crystal; case; theory; remark; SAM formation energy per molecule vs the unfunctionalized surface and gas-phase precursor (negative if exothermic) [eV]; Φ_bare [eV]
clean TiC(100) surface; ordered monolayer of the thiol C8H18S (R-SH → RS* + ½ H2, R = octyl), surface density 5.36 molecules per nm², 1 in each cell; r²SCAN+rVV10 on rev-vdW-DF2 geometries; not checked against measurements; -1.26; 4.54